First-principles data

* Cs2Pt3Se4 [Fmmm]: DFT-HSE06 formation energy -0.9 eV per atom
* vanadium ruthenium silicide VRu2Si [#225]: DFT-PBEsol (remark: not the ground state) computed band gap 0.0 eV
* ordered Mg0.5Hg0.5Te [#8]: SevenNet-0 (machine-learned potential) formation energy -0.5 eV per atom
* strontium copper germanide SrCuGe [#194], (11-20) biaxial strain, ε = -0.8%: DFT-r2SCAN lowest optical phonon at the zone centre (negative if imaginary) 70.33 cm⁻¹